Simulation summary

compound; symmetry; system; functional; remark; substitution energy [eV]
Ga2AlN3; P3m1; Si substituting for Ga (site 2 of 2), 1 in 8; DFT-r2SCAN; doubtful: it includes the strain energy of another functional's geometry; 0.68
hexagonal La2O3; No. 164; Sr dopant on a La site, 1 in 12; DFT-PBEsol; -; 3.74
Ni3In2S2 shandite; -; Ga dopant on an In site (6-fold site), 1 in 8; DFT-PBE; -; 0.18
body-centered tetragonal ZnO; -; F dopant on an O site, 1 in 16; DFT-PBEsol; -; 0.03
ordered W0.5Mo0.5N; No. 194; C dopant on a N site, 1 in 16; PET-MAD-S 1.6 (machine-learned potential); -; 0.34
CdSiN2; No. 160; Cu dopant on a Cd site, 1 in 7; DFT-PBE; -; -0.21
BaSrTi2O6; No. 99; Pb dopant on a Sr site, 1 in 4; DFT-PBE; -; 4.25
Ga8As7Sb; Cm; Zn substituting for Ga (site 4 of 8), 1 in 24; optB88-vdW; doubtful: it includes the strain energy of another functional's geometry; 0.52
PbBi2SnO6; R3; Zr substituting for Bi (site 2 of 2), 1 in 8; DFT (LDA); -; -5.37
InGa2N3; No. 156; Ge dopant on a Ga site (site 3 of 4), 1 in 12; PET-OMat-S (machine-learned potential); -; 0.99
In2Al2As3Sb; No. 160; Si dopant on a Sb site, 1 in 4; MACE-MPA-0 (machine-learned potential); -; 0.55
In3Ga3P2Sb4; No. 3; Sn dopant on an In site (next to 4 Sb), 1 in 6; DFT-PBE; doubtful; 0.25
SnPtS4; P3m1; In substituting for Sn (site 1 of 2), 1 in 6; MACE-MPA-0+D3(BJ) (machine-learned potential); -; 0.46
Sc2PCl3; No. 123; Hf dopant on a Sc site, 1 in 8; DFT-PBEsol; -; 0.96
cubic SiP2; -; B dopant on a P site, 1 in 16; DFT-PBEsol; -; 1.77
SiO2; No. 155; Bi dopant on a Si site, 1 in 9; DFT-PBE; doubtful; 6.98